Crystal	System	Theory	Remark	Result
clean Ru(0001)	reaction Hf(NMe2)4 → C8H23HfN4* + H* (by C-H scission; Hf(NMe2)4 = tetrakis(dimethylamido)hafnium) at a full inhibitor layer of butyltrihydroxysilane (bound by Si(nBu)(OH)3 → SiC4H11O3* + ½ H2; 5.1 per nm²), less one molecule per cell,, cell footprint 1.57 nm², gas pressure set to 10 Pa	transition-state theory on r2SCAN+rVV10	not checked against measurements; from a constrained structure, not a true saddle; the reference layer relaxed to a lower form; with estimated vibrations	log10 of the prefactor of the reaction from the adsorbed state in s⁻¹ (250 °C) 8.6; log10 of the rate constant of the reaction from the adsorbed state in s⁻¹ (250 °C) -11.3
disordered RuO2 on Ru(0001) with an OH density of 3.8 nm⁻² (ruthenium native-oxide model)	reaction Ru(EtCp)2 → C14H17Ru* + H* (by C-H scission, and then H2O leaves to the gas; Ru(EtCp)2 = bis(ethylcyclopentadienyl)ruthenium) at a full inhibitor layer of pyridine (bound by pyridine → pyridine*; 1.9 per nm²), less one molecule per cell,, cell footprint 1.57 nm², gas pressure set to 10 Pa	transition-state theory on r2SCAN+rVV10	not checked against measurements; a higher saddle may lie on the way; an unconfirmed saddle; one patch of a glass that a learned potential made; with estimated vibrations	log10 of the net rate per site in s⁻¹, ignoring competing reactions (150 °C) -4.4; log10 of the net rate per site in s⁻¹, ignoring competing reactions (250 °C) -2.5; log10 of the net rate per site in s⁻¹, ignoring competing reactions (350 °C) -2.3